Simulation summary

crystal, symmetry, case, functional, lowest optical phonon frequency at Γ (imaginary shown as negative) [cm-1]
B20 cobalt monosilicide, -, biaxially strained by -1% in the (001) plane, PET-MAD-S 1.6 (machine-learned potential), 191.5
rhombohedral TiSiC2, R3m, biaxially strained by +1.5% in the (0001) plane, PBEsol, 172.8